Simulation summary

N12 predicts that the (001) surface plane of orthorhombic ordered HfTa0.5Nb0.5Ge (space group Immm) (d_slab = 22.0 Å) (remark: doubtful: it includes the strain energy of another functional's geometry) has a γ_surf of 2.10 J/m^2.

r2SCAN+rVV10 gives the neutral point defect Ti(Co) (next to 6 Co, 2 Ru, 2 Ti and 2 W) in tetragonal TiWRu3Co3 (space group P4mm) (32-atom host supercell) a density of states within about 0.4 eV of the Fermi energy of 0.985 states/eV per atom.

optB88-vdW gives the (11-20) surface of CsLiTlBi (space group R3m) (7.3 Å film) (remark: doubtful: it includes the strain energy of another functional's geometry) a γ_surf of 0.37 J/m^2.

MACE-MPA-0 (machine-learned potential) gives rhombohedral Zr5Se8 (space group R-3m) a volume per atom of 24.1 A^3/atom.

r2SCAN predicts that the (101) surface plane of tetragonal Ti4NbGe3 (space group I4/mcm) (d_slab = 4.5 Å) has a work function Φ of 3.94 eV.

PBEsol predicts that the point defect Se(S) (site 4 of 5) in monoclinic ordered SnMoS3.5Te0.5 (space group Cm) (site fraction 1/28) has a density of states within about 0.4 eV of the Fermi energy of 0.415 states/eV per atom.

r2SCAN predicts that the neutral point defect Va(Sn) in trigonal CaIrSn (space group P31m) (27-atom host supercell) has a density of states within about 0.4 eV of the Fermi energy of 0.439 states/eV per atom.

PBEsol predicts that tetragonal Rb2NaZrOF5 (space group I4mm) has an effective mass of electrons of 5.38 m0.

r2SCAN gives the point defect Si(V) in A15 V3Ge (space group Pm-3n) (site fraction 1/24) a density of states within about 0.4 eV of the Fermi energy of 0.961 states/eV per atom.

HSE06 gives the (010) surface plane of monoclinic ordered Ga0.5Al1.5NP (space group Cm) (d_slab = 6.9 Å) an ionisation energy of 5.71 eV.

r2SCAN predicts that the (10-10) surface of MgCuAs (space group P63mc) (17.7 Å film) (remark: doubtful) has a work function Φ of 4.53 eV.

r2SCAN gives the point defect Ni(Cu) (4-fold site) in tetragonal Ca2MgCu3As4 (space group P-4m2) (site fraction 1/12) an energy of substitution of 0.30 eV.

SG4 predicts that monoclinic YRh2Pt (space group C2/m) has a density of states within about 0.4 eV of the Fermi energy of 0.714 states/eV per atom.

r2SCAN predicts that the (110) surface plane of tetragonal Y5Cu4Ga (space group P4/mmm) (d_slab = 9.7 Å) has a work function Φ of 3.35 eV.

HSE03 gives the (100) surface of V7W2Mo2 (space group C2/m) (5.4 Å film) a calculated E_gap of 0.00 eV.

r2SCAN+SOC gives the (100) surface plane of monoclinic Ag3Al (space group C2/m) (d_slab = 4.0 Å) (remark: doubtful: it includes the strain energy of another functional's geometry) a γ_surf of 1.03 J/m^2.

PET-MAD-S 1.6 (machine-learned potential) gives the (11-20) surface of HfTaCN (space group R-3m) (7.9 Å film) a γ_surf of 3.21 J/m^2.

LDA gives a sheet of W2S3Te (space group C2/m) (1 layer) (remark: doubtful) an ionisation energy of 6.05 eV.

HSE06 gives monoclinic Li2SnS3 (space group Cc) a mean nearest-neighbour (NN) distance of tin for a coordination number of 4 of 2.407 Å.

rev-vdW-DF2 predicts that monoclinic InLaSe3 (space group P21/m) has an orientationally averaged effective hole mass (harmonic average) of 0.466 m0.

r2SCAN predicts that orthorhombic Cs2AgCuBr3Cl3 (space group Fmm2) has an excess enthalpy over a mechanical mixture of I4/mmm Cs2AgCuBr6 and I4/mmm Cs2AgCuCl6 of 3.128 meV/atom.

PBEsol predicts that trigonal Rh7Co2 (space group P-31m) (remark: not the ground state) has a density of states within about 0.4 eV of the Fermi energy of 1.457 states/eV per atom, a spin polarization around the Fermi energy of 1.16 % and a highest spin moment of any atom of 1.604 μB.

r2SCAN predicts that AgSn (space group I4/m) has an enthalpy of formation of 0.12 eV/atom.

r2SCAN gives rhombohedral SrHfZr2N4 (space group R3m) a lattice parameter a of 3.285 Å and a unit cell dimension c of 33.61 Å.

r2SCAN gives PdCo2NiGe2 (space group P3m1) a calculated E_gap of 0.00 eV.

LDA predicts that the neutral point defect Va(H) in a sheet of VSe2H (48-atom host supercell) has an ionisation energy of 5.74 eV.

HSE06 gives rhombohedral K3Ag3Sb2 (space group R-3m) a bulk modulus B of 20 GPa.

DD-r2SCANH predicts that SrGa2S4 (space group I422) has a median of the energy distribution of optical transitions of 8.148 eV.

r2SCAN gives the neutral point defect Va(Ca) (13-fold site) in monoclinic Ca3Cu4Si2 (space group C2/m) (27-atom host supercell) an avg. 1NN radial relaxation around the defect (+ outward, − inward) of -0.036 Å and a maximum displacement of a host atom from its unrelaxed position of 0.397 Å.

r2SCAN+D3(BJ) gives P substituting for N (site 2 of 4) in Hf2Ti3CN4 (space group I4mm) (1 in 20) a density of states within about 0.4 eV of the Fermi energy of 0.362 states/eV per atom.

PBEsol predicts that the (100) surface plane of tetragonal ordered In0.2Al0.8P (space group I-4) (d_slab = 4.4 Å) has a conduction band minimum below the vacuum level of 4.92 eV.

r2SCAN gives the point defect Hf(Sc) in orthorhombic Sc2CrSbO8 (space group Cmmm) (site fraction 1/8) (remark: doubtful) an energy of substitution of -1.76 eV.